| formula | symmetry | system | method | theoretical smallest direct gap [eV] |
|---|---|---|---|---|
| PF3 | P63 | at 2 GPa | optB88-vdW | 5.859 |